Calculated properties

ordered Ba0.25Sr0.75O in Cmmm, Li-for-Sr substitution, site 4f at 0.25 0.25 0.5 by r2SCAN with HSE06 band edges -> emission FWHM at room temperature for electron capture in charge state 0 0.52 eV
Cu2FeSnSe4 in I-42m, (101) surface, ending in Se over Cu by r2SCAN -> electron work function 6.0 eV
AuCu3-type YIn3 in Pm-3m, (110) surface, ending in half a plane of YIn over 2 In by r2SCAN -> surface energy γ 0.9 J/m²
Y4TaN5 in I4, (101) surface, ending in half a plane of N over Y by r2SCAN -> electron work function 2.6 eV